Na2MnTiF8 (sodium manganese titanium fluoride) (space group Cmmm) | r²SCAN+U | mh* along c 1.5 m_e | mh* along a 2.5 m_e
FrHg3F7 (space group C2/m) | DFT-r2SCAN | hole effective mass along b 1.7 m_e | mh* along c 2.5 m_e
Ba3Ir(CN)3 (space group P63/m) | DFT-r2SCAN | basal-plane hole effective mass 3.4 m_e | mh* along c 0.86 m_e
ZnCl2 (space group I-42d) | r²SCAN+rVV10 | basal-plane hole effective mass 2.0 m_e | mh* along c 1.9 m_e
K3Sc(PO4)2 (space group P-3) | DFT-r2SCAN | basal-plane hole effective mass 7.5 m_e | mh* along c 6.6 m_e
Al2Te4O11 (space group P21/c) | DFT-r2SCAN | hole eff. mass (19° from bc-plane normal) 1.2 m_e | hole band mass in a direction inclined at 19° to [001] 5.4 m_e | hole effective mass along b 10 m_e
C7H7ClN2S (space group P-1) | r²SCAN+rVV10 | hole effective mass at 10° from [101] 8.0 m_e | hole effective mass at 25° from [110] 9.7 m_e | hole effective mass at 21° from [1−1−1] 13 m_e
Rb3BiPu2O9 (rubidium bismuth plutonium oxide) (space group P3m1) | DFT-r2SCAN | basal-plane hole effective mass 11 m_e | mh* along c 18 m_e
AuAsO4 (space group C2/c) | DFT-r2SCAN | m* of holes at 36° from the a-axis 1.5 m_e | valence-band hole effective mass at an angle of 36° to the reciprocal axis c* 2.9 m_e | hole effective mass along b 14 m_e
Li3SrVN3 (lithium strontium vanadium nitride) (space group R-3) | DFT-r2SCAN | basal-plane hole effective mass 18 m_e
potassium dichloroargentate (space group Cmcm) | r²SCAN+rVV10 | mh* along c 0.70 m_e | hole effective mass along b 2.1 m_e | mh* along a 6.3 m_e
Ca2ZnZrS5 (calcium zinc zirconium sulfide) (space group Cmc21) | DFT-r2SCAN | mh* along c 0.35 m_e | mh* along a 0.95 m_e | hole effective mass along b 1.3 m_e
ordered K0.5Na0.5AlH4 (space group R-3m) | DFT-r2SCAN | basal-plane hole effective mass 1.4 m_e | mh* along c 3.1 m_e
RaU(PO4)2 (space group C2/c) | r²SCAN+U | hole effective mass along b 13 m_e | mh* along c 16 m_e
Ho2UN4 (space group Pbam) | DFT-r2SCAN | mh* along c 1.0 m_e | hole effective mass along b 1.3 m_e | mh* along a 1.9 m_e
Ba5Gd8Co4O21 (space group I4/m) | r²SCAN+U | basal-plane hole effective mass 45 m_e | mh* along c 4.0 m_e
K2TlMoF6 (space group P21/c) | r²SCAN+U | valence-band hole effective mass at an angle of 11° to the reciprocal axis c* 3.6 m_e | hole effective mass along b 8.4 m_e | m* of holes at 11° from the a-axis 9.9 m_e
Tl2UV2S6 (thallium uranium vanadium sulfide) (space group C2/m) | DFT-r2SCAN | hole effective mass along b 0.76 m_e | hole effective mass at 4° from [101] 1.2 m_e | hole effective mass at 16° from [10−1] 9.0 m_e
FeGeMoO6 (space group P42nm) | r²SCAN+U | basal-plane hole effective mass 4.0 m_e | mh* along c 48 m_e
BaY2S4 (barium yttrium sulfide) (space group Pnma) | r²SCAN+rVV10 | mh* along a 0.49 m_e | mh* along c 1.8 m_e | hole effective mass along b 2.4 m_e
Li2Sc2NpS6 (space group C2/m) | DFT-r2SCAN | mh* along a 5.3 m_e | hole effective mass along b 12 m_e | out-of-plane hole effective mass (⊥ ab) 40 m_e
strontium hydroxide bromide (space group C2/m) | DFT-r2SCAN | hole effective mass along b 1.4 m_e | m* of holes at 5° from the a-axis 2.9 m_e | valence-band hole effective mass at an angle of 5° to the reciprocal axis c* 10 m_e
ThTa2O7 (thorium tantalum oxide) (space group C2/m) | DFT-r2SCAN | mh* along c 0.91 m_e | mh* normal to the bc plane 1.7 m_e | hole effective mass along b 6.5 m_e
V2OF5 (space group P1) | r²SCAN+U | m* of holes at 5° from the a-axis 7.4 m_e